DFT (r2SCAN) gives the 193Ir nuclear gamma resonance (NGR) spectrum of hexagonal IrB3 (P-6m2) a quadrupole splitting (Ir) of 0.32 mm/s, a field gradient Vzz (Ir) of 2.09 ×10²¹ V/m² and a field gradient's asymmetry (Ir) of 0.00.
DFT (r2SCAN) predicts that tetragonal ScIr2Al2 (P4/mbm) has a field gradient Vzz (Ir) of -27.2 ×10²¹ V/m² and a field gradient's asymmetry (Ir) of 0.04.
r²SCAN+SOC predicts that Co5Zn (P-62m) has a magnetic anisotropy field of 2.7 T.
r²SCAN+rVV10 with HSE06 band edges gives the Na2PtO2(001) [Immm]/PbTe(100) [Fm-3m] heterojunction (remark: this method missed its lab check) a conduction offset (film less substrate) of 2.19 eV.
r²SCAN with HSE06 band edges predicts that a gallium self-interstitial in chalcopyrite AgGaSe2 (in the growth that favours it most) (remark: further charges may be stable) has a formation energy with Fermi level at valence band top (charge +3) of 0.44 eV and a formation energy with Fermi level at valence band top (charge +1) of 1.24 eV.
r²SCAN+rVV10 predicts that NaLiHgBr4 (Imma) has a field gradient's asymmetry (Na) of 0.12 and a field gradient Vzz (Li) of 0.03 ×10²¹ V/m².
DFT (r2SCAN) gives trigonal SrGeIrO6 (P-31c) a net magnetic moment of 0.0 μB per atom.
DFT (r2SCAN) gives the 193Ir nuclear gamma resonance (NGR) spectrum of cubic FeIr (Pm-3m) a quadrupole splitting (Ir) of -0.01 mm/s.
GW (G0W0 from r²SCAN) gives triclinic AuPS4 (P-1) a calculated band gap of 2.3 eV.
DFT (r2SCAN) gives orthorhombic Sr2IrSn6 (Amm2) a field gradient Vzz (Ir) of -13.3 ×10²¹ V/m², a field gradient's asymmetry (Ir) of 0.53, a quadrupole coupling size (Ir) of 262 MHz and a highest NQR line (Ir) of 137 MHz.
DFT (r2SCAN) gives the a-Ti0.9Sc0.1O1.95/4H-SiC insulator-semiconductor interface (remark: a learned potential made the glass) an insulator density of 3.324 g/cm³ and an insulator's optical permittivity of 4.482.
DFT (r2SCAN) gives monoclinic Hf2Au6In (C2/m) a field gradient's asymmetry (Hf) of 0.65.
r²SCAN+rVV10 with HSE06 band edges gives the AlGaAs2(001) [P-4m2] [zincblende (100)]/MgGeP2(001) [I-42d] heterojunction a valence offset (film less substrate) of 0.46 eV and a conduction offset (film less substrate) of 0.12 eV.
r²SCAN with HSE06 band edges gives titanium-site chromium in monoclinic TiGeO4 (P2_1/c) (in the growth that favours it most) a formation energy with Fermi level at valence band top (charge +2) of -0.79 eV, a formation energy with Fermi level at valence band top (charge +1) of -0.74 eV and a formation energy with Fermi level at valence band top (charge 0) of 0.18 eV.
DFT (r2SCAN) gives tetragonal Hf2NbMn (P4/mmm) a Curie Weiss temperature of 279 K.
DFT (r2SCAN) gives a neutral gallium vacancy in hexagonal Hf6NiGa2 (P-62m) (Ga-rich) a unrelaxed formation energy of 3.59 eV.
r²SCAN with HSE06 band edges gives a germanium self-interstitial in cristobalite-type GeO2 (P4_12_12) (in the growth that favours it most) a formation energy with Fermi level in mid gap of 0.80 eV.
DFT (r2SCAN) predicts that monoclinic Ba2Ir2Sn2B (C2/m) has a field gradient Vzz (Ir) of 4.63 ×10²¹ V/m² and a field gradient's asymmetry (Ir) of 0.23.
HSE06+SOC gives holes in trigonal WMo3Te2Se6 (P3m1) a highest power factor over relaxation time (300 K) of 8.7 ×10¹⁰ W/(m K² s), a highest power factor over relaxation time (600 K) of 14 ×10¹⁰ W/(m K² s) and a highest power factor over relaxation time (900 K) of 17 ×10¹⁰ W/(m K² s).
DFT (r2SCAN) predicts that Sr2Pd4PtGe3 (P-4m2) has a field gradient Vzz (Pt) of -0.37 ×10²¹ V/m² and a field gradient's asymmetry (Pt) of 0.00.
DFT (r2SCAN) predicts that tetragonal NbPd2Cu (I4/mmm) has a universal anisotropy index of 1.7.
DFT (r2SCAN) predicts that the 197Au nuclear gamma resonance (NGR) spectrum of tetragonal Ti2Rh2Au (P4/mbm) has a quadrupole splitting (Au) of 2.16 mm/s, a field gradient Vzz (Au) of 20.3 ×10²¹ V/m² and a field gradient's asymmetry (Au) of 0.00.
DFT (r2SCAN) predicts that amorphous Ni-W (43 at.% W, balance Ni) (remark: a learned potential made the glass) has a Young's modulus of 158.079 GPa.
DFT (r2SCAN) gives tetragonal MgMnPt2 (I4/mmm) a field gradient Vzz (Pt) of 18.8 ×10²¹ V/m² and a field gradient's asymmetry (Pt) of 0.00.
DFT (r2SCAN) predicts that the 193Ir nuclear gamma resonance (NGR) spectrum of monoclinic Ca3Ir2As4 (C2/m) has a quadrupole splitting (Ir) of 1.18 mm/s, a field gradient Vzz (Ir) of 7.12 ×10²¹ V/m² and a field gradient's asymmetry (Ir) of 0.70.
r²SCAN+rVV10 gives orthorhombic Ba2As (Cmce) a quadrupole coupling size (As) of 20.4 MHz and a highest NQR line (As) of 10.2 MHz.
hybrid DFT (HSE06) predicts that cubic Ba2SrFeO6 (Fm-3m) has a calculated band gap of 0.3 eV.
r²SCAN+rVV10 with HSE06 band edges predicts that the Cu2S(100) [P4_32_12]/InSb(110) [F-43m] heterojunction (remark: this method missed its lab check) has a conduction offset (film less substrate) of 0.57 eV.
DFT (r2SCAN) predicts that monoclinic Sr2AmOsO6 (P2_1/c) has a quadrupole coupling size (Os) of 119 MHz and a highest NQR line (Os) of 64.5 MHz.
r²SCAN+rVV10 with HSE06 band edges gives a film of WN(10-12) [P-6m2] on Pb2ZrTiO6(110) [I4mm] [perovskite (100)] (remark: this method failed a lab check: a barrier's change between two metals on one substrate) an electron barrier of 0.26 eV and a hole barrier of 2.85 eV.
DFT (r2SCAN) predicts that rhombohedral Ta3MoSeS7 (R3m) has a Curie Weiss temperature of 112 K.
r²SCAN+SOC predicts that n-type carriers in hexagonal SrCuSb (P6_3/mmc) (remark: The undoped crystal's own electrons and holes change the coefficient by 10 μV/K or more up to 10²⁰ per cm³ at 300 K, up to 10²⁰ at 600 K and up to 10²¹ at 900 K, and the second set's often at heavier doping and lower temperature too. Those values, of which some even have their sign reversed, hang on the overlap, and on giving electrons and holes the same relaxation time. r2SCAN can close a real gap. HSE06 gives these bands a gap of 0.23 eV) has a Seebeck coefficient at 900 K (doping 1e+19 per cm³) of 8 μV/K.